Simulation summary

Ta2Zr4SiC4 (C2/m, No. 12), pressure: 8 GPa
functional: DFT-r2SCAN
longest distance from Si to its first shell of neighbours: 2.495 Å
change in volume: -3.977 %

MnBr2Cl (Ama2)
functional: DFT (LDA)
calculated band gap: 0.00 eV

pseudowollastonite-type strontium metasilicate, -1.5% (010) biaxial strain, out-of-plane dimension fixed
functional: DFT-HSE06
calculated smallest direct gap: 6.606 eV

Ge4Si5C3 (P3m1, No. 156)
functional: LAK
density of states within about 0.4 eV of the Fermi level: 0.076 states/eV per atom

Pb2TeSe6 (P-31m, No. 162)
functional: rev-vdW-DF2
volume: 26.2 Å³ per atom

C6H6Br2N2O (P-1, No. 2)
functional: HSE06+D3(BJ)
formation energy: -0.23 eV per atom

Sb2Ga2SSe5 (Cm, No. 8)
functional: PET-MAD-S 1.6+D3(BJ) (machine-learned potential)
volume: 24.1 Å³ per atom

Ti3MgC (Pm-3m, No. 221)
functional: PET-MAD-S 1.6 (machine-learned potential)
longitudinal speed of sound in a polycrystal: 8.458 km/s
transverse speed of sound in a polycrystal: 4.823 km/s
elastic Debye temperature: 642.4 K

carbonyl sulphide (COS) (R3m, No. 160), pressure: 3 GPa
functional: r²SCAN+D3(BJ)
volume: 16.8 Å³ per atom

K2MgGeS4 (I-42m)
functional: PET-MAD-S 1.6 (machine-learned potential)
remark: without LO-TO splitting
highest zone-center phonon frequency: 393 cm⁻¹

InNi2Ce (Fm-3m, No. 225)
functional: DFT-PBEsol
remark: without LO-TO splitting
highest zone-center phonon frequency: 157 cm⁻¹

BiSnAg (I4mm, No. 107)
functional: DFT-HSE06
remark: doubtful: it includes the strain energy of another functional's geometry
formation energy: 0.11 eV per atom

Ag2BaGe3 (P6/mmm, No. 191), in the BaAg2Sn3 lattice
functional: DFT-r2SCAN
mean distance to the nearest neighbour: 3.062 Å
mean distance from the Ge site to its 8 nearest neighbours: 3.071 Å

Cd2PbSe2Te (P3m1, No. 156)
functional: PET-OMAD-S (machine-learned potential)
remark: without LO-TO splitting
highest zone-center phonon frequency: 145 cm⁻¹

YBaBS4 (C2/m, No. 12)
functional: DFT-HSE06
density: 3.754 g/cm³
mean distance to the nearest neighbour: 2.246 Å
lattice constant a: 14.38 Å
lattice constant b: 6.112 Å
lattice constant c: 7.476 Å
β of the conventional cell: 100.4 °

CePt (Pm-3m)
functional: DFT-PBEsol
energy relative to the Cmcm structure: 123.4 meV/atom
Poisson's ratio (Hill average): 0.443
longitudinal speed of sound in a polycrystal: 3.141 km/s
transverse speed of sound in a polycrystal: 1.004 km/s
elastic Debye temperature: 122.3 K

Mo2ZrSe4Te2 (Cm, No. 8)
functional: r²SCAN+rVV10
lattice constant a: 13.72 Å
lattice constant b: 3.448 Å
lattice constant c: 10.53 Å
density: 6.627 g/cm³
mean distance to the nearest neighbour: 2.602 Å
β of the conventional cell: 120.8 °

Fe3YBa2O8 (P4/mmm, No. 123), (100)-plane biaxial strain: -0.75%
functional: DFT-r2SCAN
net magnetic moment: 1.03 μB per atom

Fe2ZnSe4 (C2/m, No. 12)
functional: vdW-DF2
net magnetic moment: 0.36 μB per atom

TaHfO4 (P-42_1m, No. 113)
functional: DFT-r2SCAN
formation energy: -3.29 eV per atom

Hg2MgSe3 (P-3m1, No. 164)
functional: DFT-PBEsol
density of states within about 0.2 eV of the Fermi level: 0.436 states/eV per atom

Ga2As2Se3Te3 (P2/m, No. 10)
functional: PET-MAD-S 1.6 (machine-learned potential)
volume: 26.2 Å³ per atom

Ga2AlNP2 (P3m1)
functional: DFT-r2SCAN
formation energy: -0.43 eV per atom

Co13Fe3 (Amm2)
functional: DFT-PBEsol
volume: 10.6 Å³ per atom

AlCu5Mn (P4/mmm, No. 123), in the MnAu5Al lattice
functional: DFT-PBEsol
mean distance to the nearest neighbour: 2.680 Å
mean distance from the Cu site to its first shell of neighbours: 2.833 Å

Ni3Co3Fe (P6_3/m, No. 176), (0001)-plane biaxial strain: -1.2%
functional: DFT-r2SCAN
density of states within about 0.4 eV of the Fermi level: 0.651 states/eV per atom
spin polarisation near the Fermi level: -58.17 %
largest spin moment on one atom: 2.969 μB
energy relative to the unstrained cell: 4.749 meV/atom
mean in-plane stress, positive in tension: -6.112 GPa

AlAu5Mn (P4/mmm, No. 123)
functional: DFT-r2SCAN
bulk modulus: 129 GPa

La2SbTe (Imma, No. 74)
functional: MACE-MPA-0 (machine-learned potential)
lowest optical phonon at the zone centre (negative if imaginary): 50.57 cm⁻¹

Ni8B3C (P422, No. 89), (110)-plane biaxial strain: +2.4%
functional: SevenNet-l3i5 (machine-learned potential)
volume: 8.9 Å³ per atom

Al3NP2 (P3m1, No. 156)
functional: DFT-r2SCAN
remark: doubtful: the result may have an error that comes from the set-up or the analysis
mean distance from the Al site to its first shell of neighbours: 2.206 Å

In5As2Sb3 (Imm2)
functional: PET-OMAD-S (machine-learned potential)
elastic Debye temperature: 206.2 K

AlZn2AgSc4 (C2, No. 5)
functional: PET-MAD-S 1.6 (machine-learned potential)
bulk modulus: 74 GPa